Computed values

## HgZn2S2Se (P3m1), point defect V_Se⁰ (next to 1 Hg and 3 Zn), calculated in a cell of 36 atoms
r2SCAN meta-GGA results
average outward relaxation of the first-neighbor shell around the defect: -0.178 Å
largest displacement of a host atom: 1.643 Å

## Y6GaAs2 (P-62m), (10-10) surface, 13.6 Å film
DFT (PBEsol) results
density of states N(E) averaged over approximately EF ± 0.2 eV: 1.299 states/eV per atom

## post-titanite CaGe2O5, point defect Sn_Ca, 1 in every 4 substituted
r2SCAN+D3(BJ) results
calculated HOMO-LUMO gap: 1.210 eV

## AlB7N4P4 (Cm), 2D sheet, 1-layer-thick film
DFT-LDA results
remark: doubtful: it includes the strain energy of another functional's geometry
ΔEf: -0.48 eV per atom

## HgSbP(11-20) slab (P3m1), slab thickness = 5.8 Å
N12-SX results
remark: doubtful: this k-mesh is coarse for a metal
ionization potential: 4.60 eV

## Co5RuNi6Cu3 intermetallic (P31m)
r2SCAN meta-GGA results
remark: doubtful: it includes the strain energy of another functional's geometry
enthalpy of mixing ΔH_mix from the P-3m1 end members Co2Ni2Cu and Ru2Ni2Cu: 27.70 meV atom⁻¹

## Ti5In2Sn intermetallic (I4/mmm), (100) surface plane, slab thickness = 6.2 Å
DFT-LDA results
density of states N(E) averaged over approximately EF ± 0.2 eV: 1.568 states/eV per atom

## ordered MoS1.5Te0.5 (P2/m), 2D sheet, number of layers: 2
HSE06+D3 results
calculated bandgap: 1.39 eV

## DyMn2Ge2 (dysprosium manganese germanide) (I4/mmm), (100) surface plane, slab thickness = 3.9 Å
PET-OMat-S (machine-learned potential) results
surface energy per unit area: 1.56 J m-2

## AuInBi intermetallic (P3m1), (11-20) surface plane, slab thickness = 7.0 Å
HSE06 hybrid DFT results
remark: doubtful
density of states N(E) averaged over approximately EF ± 0.2 eV: 0.382 states/eV per atom

## Ta2MoMnRu2 intermetallic (I4mm)
DFT (PBEsol) results
remark: doubtful: the cell and its end members may not have kept one structure
enthalpy of mixing ΔH_mix from the P4/mmm end members Ta3MnRu2 and Mo3MnRu2: 33.90 meV atom⁻¹

## Hf2Sn3S10 (hafnium tin sulfide) (P-3m1), point defect V_S⁰ (site 5 of 5), 45-atom supercell, referenced to the pure elements
HSE06+D3(BJ) results
remark: doubtful: it includes the strain energy of another functional's geometry
E_form: 2.07 eV

## ordered Ta0.25Nb0.75W (Pmmm), point defect Mo_W (next to 8 Nb), dopant: Mo, 25%
HISS results
density of states N(E) averaged over approximately EF ± 0.4 eV: 0.626 states/eV per atom

## TiO (titanium oxide) (P-62m), point defect Gd_Ti (6-fold site), 1 in every 18 substituted
HSE06 hybrid DFT results
remark: doubtful: it includes the strain energy of another functional's geometry
substitution energy: 1.21 eV

## Sc6SnSe5 (scandium tin selenide) (C2/m), point defect In_Sc (site 1 of 2), 1 in every 24 substituted
r2SCAN meta-GGA results
substitution energy: 2.64 eV

## ilmenite ZnSnO3(0001) slab, slab thickness = 9.4 Å
DFT-LDA results
E_vac − E_CBM: 5.28 eV

## Sr2RuGa (R3m)
PBEsol+DMFT results
long-time d-shell moment in the paramagnet (maximum over sites): 0.108 Bohr magnetons
maximum short-time (τ = 0) d-shell moment: 1.379 Bohr magnetons
mass enhancement m*/m: 1.092

## AgCuAl6 intermetallic (Fm-3m)
DFT-LDA results
remark: doubtful
density of states N(E) averaged over approximately EF ± 0.4 eV: 0.388 states/eV per atom

## Ba8AgAs5 (barium silver arsenide) (I-4)
SevenNet-l3i5 (machine-learned potential) results
isotropic shear modulus μ (Hill approximation): 12.02 GPa
Young's modulus (Voigt–Reuss–Hill average): 30.28 GPa
C11: 44.03 GPa
C12: 7.89 GPa
C13: 9.85 GPa
C33: 45.68 GPa

## TiPdGe (titanium palladium germanide) (P31m), point defect Ru_Pd, 1 in every 9 substituted
rev-vdW-DF2 results
remark: doubtful: the average over energy may be far from the value at the Fermi level itself, and can even change the other way
density of states N(E) averaged over approximately EF ± 0.4 eV: 0.661 states/eV per atom

## Pd9Ni2Te (P4/mmm), neutral Te-on-Pd antisite (site 4 of 4), 24-atom cell, from the pure elements
mBEEF results
remark: doubtful: it includes the strain energy of another functional's geometry
E_form: -1.16 eV

## Mg2Ag3In intermetallic (P-3m1), (10-10) surface plane, slab thickness = 12.2 Å
DFT (PBEsol) results
density of states N(E) averaged over approximately EF ± 0.2 eV: 0.303 states/eV per atom

## orthorhombic LuFeO3 (Pnma), (001) surface, 10.1 Å film
r2SCAN meta-GGA results
ionization potential: 4.43 eV

## La5Ir2Zn5 (C2/m)
PET-OMat-S (machine-learned potential) results
isotropic shear modulus μ (Hill approximation): 12.93 GPa
Young's modulus (Voigt–Reuss–Hill average): 35.94 GPa
ν (Hill average): 0.390
aggregate compressional wave velocity VP: 3.041 km/s
transverse wave speed cT in a polycrystalline solid: 1.293 km/s
elastic-constant Debye temperature TD: 148.5 K